| compound | system | functional | remark | result |
|---|---|---|---|---|
| a-InGaZnO (In:Ga:Zn = 1:3:6) | O atom (neighbours Ga at 1.84 Å (which has 4 O), Ga at 1.88 Å (4 O), Zn at 1.98 Å (4 O); 3.63 Å from the defect) at an O vacancy (charge 0; the missing O was bonded to 2 Ga and 1 Zn; nearest metals Ga at 1.3 Å, Ga at 1.3 Å, Zn at 3.0 Å, Zn at 3.0 Å and Zn at 3.5 Å), 1 eV line broadening, absolute energy scale set by the measured peak of ZnO | r²SCAN with a full core hole | such values missed their lab check; a learned potential made the glass; includes a lasting rearrangement of the glass | X-ray absorption onset E_onset at the O K edge (0.25 Mb criterion) 532.71 eV; centre of gravity of the oxygen K-edge X-ray absorption spectrum over 528–548 eV 538.77 eV; oxygen K-edge absorption peak energy (1st of 3 peaks) 534.8 eV; energy of the 2nd of 3 peaks in the O K-edge XANES 537.6 eV; energy position of peak 3 of 3 in the O K-edge absorption spectrum 546.3 eV |
| a-InGaZnO4 obtained at a quenching rate of 3 K ps⁻¹ | O atom (neighbours Ga at 1.88 Å (which has 4 O), Ga at 1.90 Å (4 O), In at 2.24 Å (5 O), Zn at 2.45 Å (5 O)), quenched structure 1, no defects, broadening of 1 eV, energy axis shifted so the ZnO peak matches experiment | r²SCAN with half a core hole | such values missed their lab check; a learned potential made the glass | X-ray absorption onset E_onset at the O K edge (0.25 Mb criterion) 532.36 eV; centre of gravity of the oxygen K-edge X-ray absorption spectrum over 528–548 eV 538.91 eV; oxygen K-edge absorption peak energy (1st of 5 peaks) 534.0 eV; energy of the 2nd of 5 peaks in the O K-edge XANES 536.9 eV; energy position of peak 3 of 5 in the O K-edge absorption spectrum 538.0 eV; O K-edge XAS peak position (4th of 5 peaks) 542.3 eV |
| a-InGaZnO (In:Ga:Zn = 4:2:3) | O atom (of a hydroxyl; neighbours In at 2.08 Å (which has 6 O), In at 2.20 Å (5 O); H at 0.971 Å; 0.97 Å from the defect) at interstitial H (charge +1; as a hydroxyl; nearest metals Ga at 2.4 Å, Zn at 2.5 Å, In at 2.5 Å, Zn at 2.7 Å and In at 2.7 Å), 1 eV line broadening, absolute energy scale set by the measured peak of ZnO | LAK with a full core hole on r²SCAN geometries | such values missed their lab check; a learned potential made the glass | X-ray absorption onset E_onset at the O K edge (0.25 Mb criterion) 533.20 eV; centre of gravity of the oxygen K-edge X-ray absorption spectrum over 528–548 eV 539.29 eV; oxygen K-edge absorption peak energy (1st of 2 peaks) 535.1 eV; energy of the 2nd of 2 peaks in the O K-edge XANES 538.0 eV |
| amorphous In-Zn oxide (In:Zn = 1:3) | O atom (neighbours Zn at 1.97 Å (which has 4 O), Zn at 1.99 Å (4 O), Zn at 1.99 Å (4 O), In at 2.16 Å (5 O)), defect-free, quenched sample 1, 1 eV broadening, energy scale calibrated to ZnO's measured peak | r²SCAN with a full core hole | such values missed their lab check; a learned potential made the glass | X-ray absorption onset E_onset at the O K edge (0.25 Mb criterion) 532.08 eV; centre of gravity of the oxygen K-edge X-ray absorption spectrum over 528–548 eV 538.56 eV; oxygen K-edge absorption peak energy (1st of 5 peaks) 533.5 eV; energy of the 2nd of 5 peaks in the O K-edge XANES 535.4 eV; energy position of peak 3 of 5 in the O K-edge absorption spectrum 538.0 eV; O K-edge XAS peak position (4th of 5 peaks) 542.7 eV |
| amorphous In-Zn oxide (In:Zn = 1:1) | O atom (neighbours Zn at 1.91 Å (which has 5 O), In at 2.16 Å (6 O), In at 2.21 Å (6 O), In at 2.26 Å (6 O)), defect-free, quenched sample 4, 1 eV broadening, energy scale calibrated to ZnO's measured peak | r²SCAN with a full core hole | such values missed their lab check; a learned potential made the glass | X-ray absorption onset E_onset at the O K edge (0.25 Mb criterion) 531.62 eV; centre of gravity of the oxygen K-edge X-ray absorption spectrum over 528–548 eV 538.41 eV; oxygen K-edge absorption peak energy (1st of 2 peaks) 533.7 eV; energy of the 2nd of 2 peaks in the O K-edge XANES 539.1 eV |
| a-InGaZnO (In:Ga:Zn = 2:1:2) | O atom (neighbours Ga at 1.84 Å (which has 4 O), Ga at 1.90 Å (5 O), Zn at 1.96 Å (5 O)), quenched structure 3, no defects, broadening of 1 eV, energy axis shifted so the ZnO peak matches experiment | r²SCAN with a full core hole | such values missed their lab check; a learned potential made the glass | X-ray absorption onset E_onset at the O K edge (0.25 Mb criterion) 532.66 eV; centre of gravity of the oxygen K-edge X-ray absorption spectrum over 528–548 eV 538.90 eV; oxygen K-edge absorption peak energy (1st of 3 peaks) 534.6 eV; energy of the 2nd of 3 peaks in the O K-edge XANES 536.4 eV; energy position of peak 3 of 3 in the O K-edge absorption spectrum 545.1 eV |
| a-InGaZnO (In:Ga:Zn = 4:1:1) | O atom (neighbours Ga at 1.81 Å (which has 4 O), Ga at 1.87 Å (4 O), Zn at 1.95 Å (4 O)), quenched structure 2, no defects, broadening of 1 eV, energy axis shifted so the ZnO peak matches experiment | LAK with a full core hole on r²SCAN geometries | such values missed their lab check; a learned potential made the glass | X-ray absorption onset E_onset at the O K edge (0.25 Mb criterion) 532.65 eV; centre of gravity of the oxygen K-edge X-ray absorption spectrum over 528–548 eV 538.65 eV; X-ray energy at which the O K-edge absorption has its only peak 536.4 eV |
| a-InGaZnO (In:Ga:Zn = 2:2:1) | O atom (of a hydroxyl; neighbours Ga at 1.83 Å (which has 4 O), In at 2.16 Å (6 O); H at 1.004 Å; 1.0 Å from the defect) at interstitial H (charge +1; as a hydroxyl; nearest metals Ga at 2.3 Å, Ga at 2.5 Å, Ga at 2.6 Å, In at 2.7 Å and In at 3.5 Å), 1 eV line broadening, absolute energy scale set by the measured peak of ZnO | LAK with a full core hole on r²SCAN geometries | such values missed their lab check; a learned potential made the glass; includes a lasting rearrangement of the glass | X-ray absorption onset E_onset at the O K edge (0.25 Mb criterion) 533.60 eV; centre of gravity of the oxygen K-edge X-ray absorption spectrum over 528–548 eV 539.53 eV; oxygen K-edge absorption peak energy (1st of 3 peaks) 535.4 eV; energy of the 2nd of 3 peaks in the O K-edge XANES 538.5 eV; energy position of peak 3 of 3 in the O K-edge absorption spectrum 544.7 eV |
| a-InGaZnO (In:Ga:Zn = 1:3:2) | O atom (of a hydroxyl; neighbours Zn at 2.02 Å (which has 4 O), Ga at 2.14 Å (6 O), In at 2.28 Å (5 O); H at 0.972 Å; 0.97 Å from the defect) at interstitial H (charge +1; as a hydroxyl; nearest metals Zn at 2.4 Å, Zn at 2.5 Å, Ga at 2.6 Å, Zn at 2.7 Å and In at 2.7 Å), 1 eV line broadening, absolute energy scale set by the measured peak of ZnO | r²SCAN with half a core hole | such values missed their lab check; a learned potential made the glass | X-ray absorption onset E_onset at the O K edge (0.25 Mb criterion) 533.62 eV; centre of gravity of the oxygen K-edge X-ray absorption spectrum over 528–548 eV 540.09 eV; oxygen K-edge absorption peak energy (1st of 3 peaks) 537.1 eV; energy of the 2nd of 3 peaks in the O K-edge XANES 540.1 eV; energy position of peak 3 of 3 in the O K-edge absorption spectrum 543.6 eV |
| amorphous In2O3 | O atom (neighbours In at 2.04 Å (which has 5 O), In at 2.06 Å (6 O), In at 2.06 Å (5 O)), quenched structure 2, no defects, broadening of 1 eV, energy axis shifted so the ZnO peak matches experiment | r²SCAN with a full core hole | such values missed their lab check; a learned potential made the glass | X-ray absorption onset E_onset at the O K edge (0.25 Mb criterion) 531.41 eV; centre of gravity of the oxygen K-edge X-ray absorption spectrum over 528–548 eV 538.17 eV; oxygen K-edge absorption peak energy (1st of 3 peaks) 533.0 eV; energy of the 2nd of 3 peaks in the O K-edge XANES 535.8 eV; energy position of peak 3 of 3 in the O K-edge absorption spectrum 537.4 eV |
| amorphous In-Ga-Zn oxide (In:Ga:Zn = 5:1:3) | O atom (neighbours Ga at 1.93 Å (which has 5 O), Zn at 2.04 Å (4 O), Zn at 2.08 Å (5 O), In at 2.21 Å (6 O)), defect-free, quenched sample 3, 1 eV broadening, energy scale calibrated to ZnO's measured peak | r²SCAN with a full core hole | such values missed their lab check; a learned potential made the glass | X-ray absorption onset E_onset at the O K edge (0.25 Mb criterion) 531.73 eV; centre of gravity of the oxygen K-edge X-ray absorption spectrum over 528–548 eV 538.83 eV; oxygen K-edge absorption peak energy (1st of 3 peaks) 533.8 eV; energy of the 2nd of 3 peaks in the O K-edge XANES 537.2 eV; energy position of peak 3 of 3 in the O K-edge absorption spectrum 541.2 eV |
| a-InGaZnO (In:Ga:Zn = 1:1:2) | O atom (neighbours Ga at 1.84 Å (which has 5 O), Zn at 1.96 Å (4 O), In at 2.09 Å (6 O)), quenched structure 1, no defects, broadening of 1 eV, energy axis shifted so the ZnO peak matches experiment | r²SCAN with half a core hole | such values missed their lab check; a learned potential made the glass | X-ray absorption onset E_onset at the O K edge (0.25 Mb criterion) 532.47 eV; centre of gravity of the oxygen K-edge X-ray absorption spectrum over 528–548 eV 538.55 eV; oxygen K-edge absorption peak energy (1st of 2 peaks) 534.7 eV; energy of the 2nd of 2 peaks in the O K-edge XANES 538.0 eV |
| amorphous indium-gallium oxide (3:1 In:Ga) | random O atom, in the absence of defects | LAK with a full core hole on r²SCAN geometries | such values missed their lab check; a learned potential made the glass | O K-edge XAS leading-edge position at a cross section of 0.25 Mb, averaged across 32 absorbing sites, with 1 eV broadening and energies calibrated to the measured ZnO peak 531.85 eV; O K-edge XAS leading-edge position at a cross section of 0.25 Mb, minimum over 32 absorbing sites, with 1 eV broadening and energies calibrated to the measured ZnO peak 531.10 eV; photon energy at which the O K-edge absorption cross-section rises to 0.25 Mb (highest of 32 sites, 1 eV broadening, calibrated on the experimental ZnO peak) 532.61 eV; standard deviation (1σ) of the O K-edge absorption onset over 32 sites 0.40 eV; site-averaged oxygen K-edge X-ray absorption onset for the 8 atoms bound to 2 indium and 1 gallium (taken at 0.25 Mb after 1 eV broadening and calibration to the experimental peak of ZnO) 531.74 eV; average K-edge X-ray absorption threshold of the 6 oxygen sites bound to 3 In, taken where the cross section reaches 0.25 Mb with 1 eV broadening and calibration against the measured peak of ZnO 531.42 eV |
| a-InGaZnO (In:Ga:Zn = 3:1:1) | O atom (neighbours In at 2.09 Å (which has 5 O), In at 2.12 Å (5 O), In at 2.12 Å (5 O); 2.35 Å from the defect) at an O vacancy (charge 0; the missing O was bonded to 3 In and 1 Ga; nearest metals In at 1.7 Å, Ga at 1.7 Å, In at 2.6 Å, In at 2.8 Å and In at 3.5 Å), 1 eV line broadening, absolute energy scale set by the measured peak of ZnO | r²SCAN with half a core hole | such values missed their lab check; a learned potential made the glass | X-ray absorption onset E_onset at the O K edge (0.25 Mb criterion) 530.91 eV; centre of gravity of the oxygen K-edge X-ray absorption spectrum over 528–548 eV 538.37 eV; oxygen K-edge absorption peak energy (1st of 4 peaks) 532.7 eV; energy of the 2nd of 4 peaks in the O K-edge XANES 536.8 eV; energy position of peak 3 of 4 in the O K-edge absorption spectrum 539.8 eV; O K-edge XAS peak position (4th of 4 peaks) 542.1 eV |
| a-InGaZnO (In:Ga:Zn = 10:1:1) | O atom (neighbours Zn at 1.94 Å (which has 4 O), In at 2.03 Å (4 O), In at 2.03 Å (6 O)), defect-free melt-quenched model 4, after rearrangement to a lower-energy configuration, 1 eV broadening, energies calibrated against the measured peak of ZnO | r²SCAN with a full core hole | such values missed their lab check; a learned potential made the glass | X-ray absorption onset E_onset at the O K edge (0.25 Mb criterion) 531.25 eV; centre of gravity of the oxygen K-edge X-ray absorption spectrum over 528–548 eV 538.34 eV; oxygen K-edge absorption peak energy (1st of 2 peaks) 532.7 eV; energy of the 2nd of 2 peaks in the O K-edge XANES 536.0 eV |
| a-InGaZnO (In:Ga:Zn = 5:1:6) | O atom (neighbours Ga at 1.86 Å (which has 4 O), Zn at 1.96 Å (4 O), In at 2.15 Å (5 O), Zn at 2.29 Å (4 O); 2.83 Å from the defect) at an O vacancy (charge +2; the missing O was bonded to 1 In, 1 Ga and 2 Zn; nearest metals In at 2.2 Å, Zn at 2.6 Å, Zn at 2.8 Å, Ga at 2.9 Å and Zn at 3.0 Å), 1 eV line broadening, absolute energy scale set by the measured peak of ZnO | LAK with a full core hole on r²SCAN geometries | such values missed their lab check; a learned potential made the glass; the structure isn't a minimum in HSE06 | X-ray absorption onset E_onset at the O K edge (0.25 Mb criterion) 531.57 eV; centre of gravity of the oxygen K-edge X-ray absorption spectrum over 528–548 eV 538.42 eV; oxygen K-edge absorption peak energy (1st of 4 peaks) 535.3 eV; energy of the 2nd of 4 peaks in the O K-edge XANES 537.4 eV; energy position of peak 3 of 4 in the O K-edge absorption spectrum 543.4 eV; O K-edge XAS peak position (4th of 4 peaks) 546.7 eV |
| a-InGaZnO (In:Ga:Zn = 3:1:2) | O atom (neighbours Ga at 1.95 Å (which has 5 O), In at 2.06 Å (5 O), In at 2.10 Å (6 O)), quenched structure 1, no defects, broadening of 1 eV, energy axis shifted so the ZnO peak matches experiment | r²SCAN with half a core hole | such values missed their lab check; a learned potential made the glass | X-ray absorption onset E_onset at the O K edge (0.25 Mb criterion) 531.56 eV; centre of gravity of the oxygen K-edge X-ray absorption spectrum over 528–548 eV 538.53 eV; oxygen K-edge absorption peak energy (1st of 3 peaks) 534.7 eV; energy of the 2nd of 3 peaks in the O K-edge XANES 540.1 eV; energy position of peak 3 of 3 in the O K-edge absorption spectrum 544.5 eV |
| amorphous Ga2O3 | O atom (neighbours Ga at 1.88 Å (which has 4 O), Ga at 1.88 Å (4 O), Ga at 1.96 Å (5 O)), defect-free, quenched sample 2, 1 eV broadening, energy scale calibrated to ZnO's measured peak | LAK with a full core hole on r²SCAN geometries | such values missed their lab check; a learned potential made the glass | X-ray absorption onset E_onset at the O K edge (0.25 Mb criterion) 533.05 eV; centre of gravity of the oxygen K-edge X-ray absorption spectrum over 528–548 eV 538.77 eV; oxygen K-edge absorption peak energy (1st of 2 peaks) 534.6 eV; energy of the 2nd of 2 peaks in the O K-edge XANES 538.7 eV |
| a-InGaZnO (In:Ga:Zn = 1:1:4) | O atom (neighbours Ga at 1.94 Å (which has 5 O), Zn at 2.00 Å (4 O), Zn at 2.11 Å (5 O), In at 2.11 Å (5 O)), quenched structure 1, no defects, broadening of 1 eV, energy axis shifted so the ZnO peak matches experiment | r²SCAN with half a core hole | such values missed their lab check; a learned potential made the glass | X-ray absorption onset E_onset at the O K edge (0.25 Mb criterion) 531.73 eV; centre of gravity of the oxygen K-edge X-ray absorption spectrum over 528–548 eV 539.00 eV; oxygen K-edge absorption peak energy (1st of 2 peaks) 535.6 eV; energy of the 2nd of 2 peaks in the O K-edge XANES 538.4 eV |